Calculated properties

r2SCAN, against HSE06's band edges gives Rh at the Te position in TeSeO₄ (space group Ima2, No. 46) a donor depth below Ec of 3.89 eV, an acceptor level above the VBM of 1.31 eV and an ionization energy of the deepest defect level, measured from the nearer band edge of 1.48 eV.
r2SCAN, against HSE06's band edges predicts that Sb on Pd's site in SrPdTeO6 (space group P312) has a donor depth below Ec of 1.04 eV and an ionization energy of the deepest defect level, measured from the nearer band edge of 1.04 eV.
a hydrogen-like model (on r2SCAN's band mass) predicts that an interstitial Ag atom in GaCuOS (space group P2₁/c, No. 14) (remark: a hydrogen-like estimate) has a donor depth below Ec of 0.03 eV and an ionization energy of the deepest defect level, measured from the nearer band edge of 0.03 eV.
r2SCAN, against HSE06's band edges gives Rb on Ba's site in Ba3Mo2O9 (space group R-3c) a donor depth below Ec of 3.46 eV, an acceptor level above the VBM of 0.92 eV and an ionization energy of the deepest defect level, measured from the nearer band edge of 0.92 eV.
r2SCAN+rVV10, against HSE06's band edges gives Be at the C position in C₆H₁₂O (space group Pc, No. 7) a donor depth below Ec of 6.81 eV, an acceptor level above the VBM of 6.22 eV, an ionization energy of the deepest defect level, measured from the nearer band edge of 0.94 eV, a defect-related photoluminescence (PL) peak energy of 4.76 eV and a classical carrier capture barrier ΔEb of 4.93 eV.
r2SCAN, against HSE06's band edges gives an interstitial Ne atom in magnesium zirconium trioxide (space group R3c, No. 161) a donor depth below Ec of 5.48 eV and an ionization energy of the deepest defect level, measured from the nearer band edge of 0.98 eV.
a hydrogen-like model (on r2SCAN's band mass) predicts that an interstitial Ag atom in chalcopyrite copper indium selenide (remark: a hydrogen-like estimate) has a donor depth below Ec of 0.00 eV and an ionization energy of the deepest defect level, measured from the nearer band edge of 0.00 eV.
r2SCAN, against HSE06's band edges predicts that interstitial Co in Sr2GeO4 (space group Pna21) has a donor depth below Ec of 1.27 eV, an acceptor level above the VBM of 4.45 eV and an ionization energy of the deepest defect level, measured from the nearer band edge of 2.55 eV.
a hydrogen-like model (on r2SCAN's band mass) predicts that an interstitial Si atom in c-trizirconium tetranitride (remark: a hydrogen-like estimate) has a donor depth below Ec of 0.00 eV and an ionization energy of the deepest defect level, measured from the nearer band edge of 0.05 eV.
r2SCAN, against HSE06's band edges predicts that Co at the Al position in ordered Ga₀.₅Al₀.₅As₀.₅P₀.₅ (space group R3m, No. 160) has a donor depth below Ec of 1.91 eV, a depth of the deepest cobalt defect level of 0.36 eV and an acceptor level above the VBM of 0.36 eV.
r2SCAN, against HSE06's band edges predicts that Nb on Ge's site in stannite Cu2ZnGeS4 (space group I-42m) has a donor depth below Ec of 0.76 eV and an ionization energy of the deepest defect level, measured from the nearer band edge of 0.76 eV.
r2SCAN+rVV10, against HSE06's band edges gives Co at the Al position in Al₂CaBr₈ (space group C2/m, No. 12) a donor depth below Ec of 4.86 eV, an acceptor level above the VBM of 2.07 eV, an ionization energy of the deepest defect level, measured from the nearer band edge of 2.07 eV, a defect-related photoluminescence (PL) peak energy of 2.68 eV and a classical carrier capture barrier ΔEb of 3.73 eV.